At the r²SCAN+rVV10 level, the (101̄) surface plane of monoclinic Sr₂GeSe₄ (space group P2₁/m) shows an ionization energy of 4.39 eV.

At the DFT-r2SCAN level, the (100) surface plane of cubic KI (space group Fm3̄m) shows an ionization energy of 5.98 eV. When KI (Fm-3m) is measured, the ionisation energy is 7 eV (approximate intrinsic photoelectric threshold, photoemission threshold).

According to DFT-r2SCAN, the (110) surface plane of tetragonal CaY₂Ge₄O₁₂ (space group P4/nbm) has an ionization energy of 6.25 eV.

At the DFT-r2SCAN level, the (001) surface of LiNiVO4 (space group Imma) shows an ionization energy of 6.75 eV.